Calculated properties

When GeSi2S6 in C2/c (evaluated at temperature T = 600 K) is calculated with DFT-r2SCAN, the a-axis lattice thermal conductivity is 1.7 W/(m K), the κ_lat (b axis) is 1.5 W/(m K) and the κ_lat (c axis) is 1.3 W/(m K).